Computed values

TiBi4 [Ibam] was studied in r2SCAN, where its D(E) averaged from about 0.4 eV below to about 0.4 eV above EF equals 0.605 states/eV per atom.